DFT results

the reaction Al(SiH₃)₃(g) → Al(SiH₃)₂(g) + SiH₃(g) was studied in CCSD(T)//ωB97X-D3(BJ) (remark: not checked against measurements), where its bond dissociation energy at 0 K equals 2.88 eV. the gas-phase dissociation LaOF → LaF + O was studied in PBE0-D3(BJ)//ωB97X-D3(BJ) (remark: not checked against measurements), where its bond dissociation energy at 0 K equals 7.17 eV. Within B2GP-PLYP-D3(BJ)//ωB97X-D3(BJ), the gas-phase dissociation HfMeCl3 → HfMeCl2 + Cl (remark: not checked against measurements) is found to have a bond dissociation energy at 0 K of 5.45 eV. Within ωB97M-V//ωB97X-D3(BJ), the gas-phase dissociation TaCl(OMe) → Ta(OMe) + Cl (remark: not checked against measurements; a ground state's spin is unsure; spin-contaminated) is found to have a bond dissociation energy at 0 K of 5.42 eV. the gas-phase dissociation HfOI2 → HfOI + I was studied in B2GP-PLYP-D3(BJ)//ωB97X-D3(BJ) (remark: not checked against measurements), where its bond dissociation energy at 0 K equals 3.66 eV. Within B2GP-PLYP-D3(BJ)//ωB97X-D3(BJ), the reaction Ru(C₂H₄)(CO)₄(g) → Ru(CO)₄(g) + C₂H₄(g) (remark: not checked against measurements) is found to have a bond dissociation energy at 0 K of 1.25 eV. the gas-phase dissociation Ti(OiPr) → Ti + OiPr was studied in r²SCAN-D4//ωB97X-D3(BJ) (remark: not checked against measurements; a ground state's spin is unsure), where its bond dissociation energy at 0 K equals 4.62 eV. Within CCSD(T)//ωB97X-D3(BJ), gas-phase NiPr fragmenting into (CH₃)₂CN and atomic hydrogen (parent molecule: isopropylnitrene) (remark: not checked against measurements) is found to have a bond dissociation energy at 0 K of 1.14 eV. the gas-phase dissociation TeEtCl → TeEt + Cl was studied in CCSD(T)//ωB97X-D3(BJ) (remark: not checked against measurements), where its bond dissociation energy at 0 K equals 2.64 eV. Within B2GP-PLYP-D3(BJ)//ωB97X-D3(BJ), the gas-phase dissociation n-C5H12 → CH3CHCH2CH2CH3 + H (parent molecule: pentane) (remark: not checked against measurements) is found to have a bond dissociation energy at 0 K of 4.08 eV. the gas-phase dissociation Sc(NH2) → Sc + NH2 was studied in r²SCAN-D4//ωB97X-D3(BJ) (remark: not checked against measurements), where its bond dissociation energy at 0 K equals 3.80 eV. gas-phase BFCl fragmenting into BF and atomic chlorine was studied in ωB97M-V//ωB97X-D3(BJ) (remark: not checked against measurements), where its bond dissociation energy at 0 K equals 2.75 eV.